Calculated properties

PBE gives Hf2CoPt3Si4 (hafnium cobalt platinum silicide) (space group #115) (biaxial ε∥ = +4.5%, (001) plane) a net moment of 0.10 μB per atom.